Ir3Mg2Ge2 (space group R-3m, rhombohedral) was studied in r2SCAN, where its N(EF) with SOC equals 0.44 per eV per atom.
Pu3CeP4 (space group Cmmm, orthorhombic) was studied in r2SCAN, where its N(EF) with SOC equals 1.31 per eV per atom.
Mg3PdPt2In3 (space group P-62m) was studied in r2SCAN, where its N(EF) with SOC equals 0.32 per eV per atom.
Within r2SCAN, ZnAu2PtBa8 (space group P2/m, monoclinic) is found to have a N(EF) with SOC of 0.82 per eV per atom.
Within r2SCAN, TaRhP (space group P-62m) is found to have a N(EF) with SOC of 0.36 per eV per atom and a cohesive energy with SOC of 6.22 eV per atom.
Within r2SCAN, BaRhPtGe2 (space group I-4m2) is found to have a N(EF) with SOC of 0.43 per eV per atom.
Within r2SCAN, SnHfScC (space group P63mc, hexagonal) is found to have a N(EF) with SOC of 0.24 per eV per atom.
Within r2SCAN+rVV10, CeCaI4 (space group P2/m, monoclinic) is found to have a N(EF) with SOC of 0.46 per eV per atom.
Ce2AsI2 (space group P-3m1, trigonal) was studied in r2SCAN+rVV10, where its N(EF) with SOC equals 0.43 per eV per atom.
Within r2SCAN, HfRhPtCu (space group Pmmm) is found to have a N(EF) with SOC of 0.15 per eV per atom and a cohesive energy with SOC of 5.92 eV per atom.
Bi5SnCa2 (space group Cmmm, orthorhombic) was studied in r2SCAN+rVV10, where its N(EF) with SOC equals 0.58 per eV per atom.
Within r2SCAN, In4IrRh3 (space group P4/mmm, tetragonal) is found to have a N(EF) with SOC of 0.29 per eV per atom.